Calculated properties

1. tetragonal Ba2Cl2MgS2 (I4/mmm, tetragonal): DFT-HSE06 reciprocal of the direction-averaged inverse hole effective mass 0.765 m_0
2. triclinic Ag2S3SeSiSr (P1, triclinic): DFT-PBEsol reciprocal of the direction-averaged inverse hole effective mass 0.354 m_0, VRH shear modulus G 17.74 GPa, aggregate Young's modulus Y (VRH) 47.66 GPa, Poisson's ratio from the Hill-averaged bulk and shear moduli 0.343, longitudinal sound velocity v_l (polycrystalline) 3.931 km/s
3. Ba3Hf2PbO9 (P-3m1): DFT-PBEsol (remark: doubtful) reciprocal of the direction-averaged inverse hole effective mass 1.198 m_0
4. KSrP (R-3m): DFT-PBEsol (remark: doubtful) reciprocal of the direction-averaged inverse hole effective mass 1.494 m_0
5. monoclinic H2La2SSeTe2 (Pm, monoclinic): DFT-HSE06 reciprocal of the direction-averaged inverse hole effective mass 0.650 m_0, VRH shear modulus G 15.54 GPa, aggregate Young's modulus Y (VRH) 39.30 GPa, Γ-point frequency of the computational cell's topmost phonon branch 2372 cm-1, Poisson's ratio from the Hill-averaged bulk and shear moduli 0.265, longitudinal sound velocity v_l (polycrystalline) 3.139 km/s
6. monoclinic GaK2LuO4 (P2/m, monoclinic): MVS (remark: doubtful) reciprocal of the direction-averaged inverse hole effective mass 1.553 m_0
7. tetragonal HI2Na (I4/mcm, tetragonal): DFT-r2SCAN reciprocal of the direction-averaged inverse hole effective mass 0.647 m_0
8. rhombohedral AlPSeZn (R3m, rhombohedral): DFT-r2SCAN reciprocal of the direction-averaged inverse hole effective mass 0.334 m_0
9. trigonal Mg3S2Te4Zn3 (P3m1, trigonal): AK13 reciprocal of the direction-averaged inverse hole effective mass 0.470 m_0
10. K2Na2HfTe4 (C222): DFT-PBEsol reciprocal of the direction-averaged inverse hole effective mass 0.834 m_0
11. CaLaZnTaO6 (Cm): SG4 (remark: doubtful) reciprocal of the direction-averaged inverse hole effective mass 0.710 m_0
12. monoclinic Se3SnTe2Zn4 (Cm, monoclinic): DFT-r2SCAN reciprocal of the direction-averaged inverse hole effective mass 0.633 m_0